formula & symmetry & system & method & mean lattice thermal conductivity κL at room temperature (BTE, machine learning potential) [W/(m K)] & BTE-calculated κ_latt in the direction of easiest heat flow at room temperature (ML interatomic potential) [W/(m K)] & κL along the lowest-κ direction at room temperature (MLIP, BTE) [W/(m K)] & anisotropy factor κ_lat(max)/κ_lat(min) at room temperature from the BTE with MLIP force constants & direction-averaged LTC in the isotopically pure limit at room temperature (MLP-based phonon BTE) [W/(m K)] & mean relative phonon linewidth at room temperature (BTE, machine-learning potential) [%] \\
\hline
PdHfSe2S2 & P-3m1 & temperature: 300 & Boltzmann equation in PET-MAD, on a structure that the potential relaxed and DFT didn't & 17.12 & 25.44 & 0.49 & 51.78 & 17.85 & 1.3 \\
Fe3RuTe8 (iron ruthenium telluride) & R-3 & temperature: 300 & Boltzmann equation in PET-MAD, on a structure that the potential relaxed and DFT didn't & 9.81 & 9.85 & 9.73 & 1.01 & 10.23 & 0.6 \\
Cs2OsO4F2 & Cmc21 & temperature: 300 & Boltzmann equation in PET-MAD, on a structure that the potential relaxed and DFT didn't & 0.51 & 0.58 & 0.43 & 1.34 & 0.51 & 6.1 \\
KSrLaF6 & I4mm & temperature: 300 & Boltzmann equation in PET-MAD, on a structure that the potential relaxed and DFT didn't & 2.59 & 3.29 & 1.20 & 2.75 & 2.59 & 4.6 \\
Na2SiO3 & Cmc21 & temperature: 300 & Boltzmann equation in PET-MAD (on a structure that the potential relaxed and DFT didn't) & 5.10 & 7.00 & 3.80 & 1.87 & 5.10 & 2.9 \\
Au2ScInS4 (gold scandium indium sulfide) & C2/m & temperature: 300 & Boltzmann equation in PET-MAD, on a structure that the potential relaxed and DFT didn't & 5.61 & 7.77 & 4.13 & 1.88 & 5.62 & 2.1 \\
RbLuO2 & R-3m & temperature: 300 & Boltzmann equation in PET-MAD, on a structure that the potential relaxed and DFT didn't & 9.33 & 11.17 & 5.66 & 1.97 & 9.41 & 1.9 \\
BaAlBO4 & P-6 & temperature: 300 & Boltzmann equation in PET-MAD, on a structure that the potential relaxed and DFT didn't & 5.33 & 7.69 & 4.15 & 1.85 & 5.36 & 2.8 \\